Relaxed structures from a DFT study of the gas-phase protolysis ScBr3 + (CH3)3CNH2 → Sc((CH3)3CNH)Br2 + HBr

They can include metastable forms and fragments. Learned potentials proposed many of the starting structures.

A free molecule (2 Br, 4 C, 10 H, 1 N and 1 Sc atoms, singlet), relaxed in ωB97X-D3(BJ):
18
pbc="F F F"
Sc -2.07 0.456 1.026
Br -3.429 2.237 0.004
Br -3.039 -1.339 2.406
C -0.725 -0.627 -0.809
H -1.436 0.123 -1.222
H -0.358 -1.171 -1.688
H -1.259 -1.395 -0.207
C 0.437 0.03 -0.027
C 1.396 -1.069 0.448
H 2.219 -0.623 1.03
H 1.838 -1.616 -0.401
H 0.87 -1.784 1.099
C 1.156 1.022 -0.95
H 0.458 1.798 -1.299
H 1.971 1.522 -0.402
H 1.596 0.516 -1.825
N -0.157 0.73 1.121
H 0.534 1.19 1.697

The reactants' complex (3 Br, 4 C, 11 H, 1 N and 1 Sc atoms, singlet), relaxed in ωB97X-D3(BJ):
20
pbc="F F F"
Sc -1.636 -0.1 2.097
Br -3.246 1.738 2.179
Br 0.054 -0.084 3.866
Br -2.537 -2.273 1.423
C 1.396 0.963 -1.203
H 0.89 1.799 -1.713
H 2.116 1.381 -0.481
H 1.965 0.401 -1.959
C 0.384 0.048 -0.507
C 1.097 -1.076 0.247
H 1.758 -0.675 1.031
H 1.709 -1.667 -0.45
H 0.377 -1.763 0.719
C -0.622 -0.511 -1.513
H -1.145 0.302 -2.043
H -0.101 -1.122 -2.265
H -1.371 -1.146 -1.017
N -0.386 0.852 0.502
H 0.27 1.397 1.063
H -0.971 1.537 0.025
